DFT results

BeSiTe4Tl2 (Fmm2, #42) by r2SCAN meta-GGA → crystallographic density Dx 6.600 g/cm³, mean nearest-neighbour distance 2.693 angstrom, lattice parameter a 12.07 angstrom, lattice constant b 12.11 angstrom, c-axis length 19.76 angstrom, mean distance between the silicon site and the 4 closest atoms 2.540 angstrom